DFT results

Nb diffusion within the Σ5 symmetric tilt grain boundary with (310) boundary plane and [001] tilt axis in fcc Rh by DFT-r2SCAN (remark: this method missed its lab check) -> energy of the substitutional Nb above the most stable state of Nb there 0.00 eV, energy of the pair of substitutional Nb and a vacancy on Rh sites above the most stable state of Nb there 1.32 eV, energy of the Nb interstitial or interstitialcy above the most stable state of Nb there 0.99 eV